DFT results

We ran r²SCAN on ammonium tetrafluorogallate (NH4GaF4) (space group I-4c2) and found that its net magnetic moment μ is 0.00 Bohr magnetons per atom.
We ran r²SCAN on Ca2AcHF6 (space group Imm2) and found that its net magnetic moment μ is 0.00 Bohr magnetons per atom.
We ran r²SCAN on Li3Ca4RhN4 (lithium calcium rhodium nitride) (space group Cmmm) and found that its net magnetic moment μ is 0.00 Bohr magnetons per atom.
We ran GGA-PBEsol on Sc3Be4B4 (scandium beryllium boride) (space group I4/mmm) (remark: the magnetic order is undecided) and found that its net magnetic moment μ is 0.03 Bohr magnetons per atom.